Simulation summary

Compound; System; Method; Remark; Hafnium 4f7/2 core-electron binding energy shift (ΔCEBE) from the same level in the substrate [eV]; Hf 4f7/2 initial-state shift vs. the substrate line [eV]; Hf 4f7/2 core-level shift from the substrate line (final-state part only) [eV]
fluorinated monoclinic HfO2(001), with 7.6 bridging F per nm²; "surface Hf atom (bonded to 4 O and 2 F, and to P of the adsorbate; 1.0 Å below the adsorbate-free surface's top heavy atom) beside intact adsorbed PH3, coverage 0.95 per nm²"; r2SCAN ΔSCF on r2SCAN+rVV10 geometries; "its lab check passed, but had no case like this; one of several forms of this termination; the surface is metastable, as it has a lower form; less sure for a transition metal in a compound"; 0.01; -0.20; 0.21